Q: What does PET-OMat-S (machine-learned potential) give for orthorhombic AuBa2Se (Pmmn)?
A: The shear modulus (Hill average) is 12.96 GPa, the Young's modulus (Hill average) is 33.89 GPa, the Poisson's ratio (Hill average) is 0.307, the longitudinal speed of sound in a polycrystal is 2.783 km/s, the transverse speed of sound in a polycrystal is 1.468 km/s and the elastic Debye temperature is 145.3 K.

Q: What does MACE-MPA-0+D3(BJ) (machine-learned potential) give for monoclinic CdMg4O6Zn (Cm)?
A: The shear modulus (Hill average) is 37.65 GPa, the Young's modulus (Hill average) is 102.3 GPa, the highest zone-centre vibration of the computed cell is 593.7 cm⁻¹, the energy of mixing from CdZn5O6 and CdMg5O6 in the Cm structure is -3.827 meV/atom, the Poisson's ratio (Hill average) is 0.359 and the longitudinal speed of sound in a polycrystal is 6.468 km/s.

Task: estimate the PET-MAD-S 1.6 (machine-learned potential) result for monoclinic Ag2AuBi2FrK2 (C2/m).
Answer: shear modulus (Hill average) 10.17 GPa, Young's modulus (Hill average) 25.89 GPa, highest zone-centre vibration of the computed cell 170.0 cm⁻¹, energy of mixing from FrK2Au3Bi2 and FrK2Ag3Bi2 in the R-3m structure -6.698 meV/atom, Poisson's ratio (Hill average) 0.272 and longitudinal speed of sound in a polycrystal 2.196 km/s

Task: estimate the PET-OMat-S+D3(BJ) (machine-learned potential) result for trigonal Cd3Hg3SeTe5 (P3m1).
Answer: shear modulus (Hill average) 11.76 GPa, Young's modulus (Hill average) 32.15 GPa, elastic constant C11 56.03 GPa, elastic constant C12 34.77 GPa, elastic constant C13 28.37 GPa and elastic constant C33 67.36 GPa